Simulation summary

r²SCAN+rVV10 gives the ThRh$_3$(110) (Pm$\bar{3}$m)/CaS(100) (Fm$\bar{3}$m) interface, fit 2 a shortest interatomic distance across the interface of 2.33 angstrom and an interface dipole potential of 1.28 eV.
r²SCAN+rVV10 gives Fm-3m Rh(111) on R-3c Al2O3(0001) a shortest interatomic distance across the interface of 2.37 angstrom and an interface dipole potential of 1.37 eV.
r²SCAN+rVV10 gives the TiN(100) (Fm$\bar{3}$m)/SiC$_2$N$_4$(100) (Pn$\bar{3}$m) interface a shortest interatomic distance across the interface of 1.72 angstrom and an interface dipole potential of -3.16 eV.
r²SCAN+rVV10 predicts that the Fe(110) (Im$\bar{3}$m)/GaF$_3$(10$\bar{1}$4) (R$\bar{3}$c) interface has a shortest interatomic distance across the interface of 2.00 angstrom and an interface dipole potential of -2.79 eV.
r²SCAN+rVV10 predicts that the HfB$_{12}$(100) (Fm$\bar{3}$m)/MgS(100) (Fm$\bar{3}$m) interface has a shortest interatomic distance across the interface of 1.98 angstrom and an interface dipole potential of 0.961 eV.
r²SCAN+rVV10 gives the TbHg(100) (Pm$\bar{3}$m)/LiCl(100) (Fm$\bar{3}$m) interface a shortest interatomic distance across the interface of 2.81 angstrom and an interface dipole potential of 1.13 eV.
r²SCAN+rVV10 predicts that the Sc$_2$C(01$\bar{1}$1) (P$\bar{3}$m1)/AlN(10$\bar{1}$0) (P6$_3$mc) interface has a shortest interatomic distance across the interface of 2.09 angstrom and an interface dipole potential of -0.343 eV.
r²SCAN+rVV10 predicts that the Fe(111) (Im$\bar{3}$m)/CaO$_2$H$_2$(0001) (P$\bar{3}$m1) interface has a shortest interatomic distance across the interface of 1.72 angstrom and an interface dipole potential of 2.20 eV.
r²SCAN+rVV10 predicts that Pm-3m ScPd3(100) on Fm-3m NaI(100) has a shortest interatomic distance across the interface of 2.81 angstrom and an interface dipole potential of 1.42 eV.
r²SCAN+rVV10 gives the CdS(110) (F$\bar{4}$3m)/Cu$_2$O(110) (Pn$\bar{3}$m) interface a shortest interatomic distance across the interface of 2.14 angstrom.
r²SCAN+rVV10 gives the PdTe(10$\bar{1}$0) (P6$_3$/mmc)/CdCl$_2$(0001) (R$\bar{3}$m) interface a shortest interatomic distance across the interface of 3.63 angstrom and an interface dipole potential of 0.0970 eV.
r²SCAN+rVV10 predicts that the CuSe$_2$(010) (Pnnm)/SnSe(100) (Pnma) interface has a shortest interatomic distance across the interface of 3.06 angstrom and an interface dipole potential of 0.576 eV.
r²SCAN+rVV10 gives the V$_3$Sn(111) (Pm$\bar{3}$n)/C(111) (Fd$\bar{3}$m) interface, fit 3 a shortest interatomic distance across the interface of 2.14 angstrom.
r²SCAN+rVV10 predicts that Fm-3m Au(111) on Cmc21 Mg2PN3(100) has a shortest interatomic distance across the interface of 2.25 angstrom and an interface dipole potential of 2.01 eV.
r²SCAN+rVV10 predicts that the Ni$_2$B(110) (I4/mcm)/HfO$_2$(11$\bar{1}$) (P2$_1$/c) interface has a shortest interatomic distance across the interface of 1.87 angstrom and an interface dipole potential of 0.461 eV.
r²SCAN+rVV10 gives the Pt(100) (Fm$\bar{3}$m)/PbF$_4$(001) (I4/mmm) interface a shortest interatomic distance across the interface of 2.09 angstrom and an interface dipole potential of -2.76 eV.
r²SCAN+rVV10 gives the Ni$_3$P(110) (I$\bar{4}$)/LaOBr(001) (P4/nmm) interface a shortest interatomic distance across the interface of 2.58 angstrom and an interface dipole potential of 0.633 eV.
r²SCAN+rVV10 gives the Pt$_3$Ge(101) (I4/mcm)/BeO(0001)B (P6$_3$mc) interface, fit 2 a shortest interatomic distance across the interface of 2.12 angstrom and an interface dipole potential of 1.47 eV.
r²SCAN+rVV10 predicts that the V$_2$AlC(0001) (P6$_3$/mmc)/LiF(100) (Fm$\bar{3}$m) interface has a shortest interatomic distance across the interface of 2.82 angstrom and an interface dipole potential of 1.57 eV.
r²SCAN+rVV10 gives Im-3m Fe(100) on F-43m GaN(100) a shortest interatomic distance across the interface of 1.91 angstrom and an interface dipole potential of -3.30 eV.
r²SCAN+rVV10 predicts that the Pt$_2$Ge(10$\bar{1}$0) (P$\bar{6}$2m)/BeS(110) (F$\bar{4}$3m) interface, fit 2 has a shortest interatomic distance across the interface of 2.29 angstrom and an interface dipole potential of -0.193 eV.
r²SCAN+rVV10 predicts that Fm-3m ScS(100) on F-43m GaSb(110) has a shortest interatomic distance across the interface of 2.77 angstrom and an interface dipole potential of -1.94 eV.
r²SCAN+rVV10 gives the W(110) (Pm$\bar{3}$n)/Sc$_2$O$_3$(110) (Ia$\bar{3}$) interface a shortest interatomic distance across the interface of 1.94 angstrom and an interface dipole potential of 1.58 eV.
r²SCAN+rVV10 gives P42/mnm IrO2(100) on P42/nmc HfO2(100) a shortest interatomic distance across the interface of 1.92 angstrom and an interface dipole potential of 1.88 eV.